Simulation summary

[mTASK] Fe3Ni5 (No. 65): magnetic moment = 1.63 Bohr magnetons per atom
[SOGGA] MgZr2Ti (No. 123), neutral H interstitial, calculated in a cell of 36 atoms: DOS within ~0.4 eV of EF = 0.907 states/eV per atom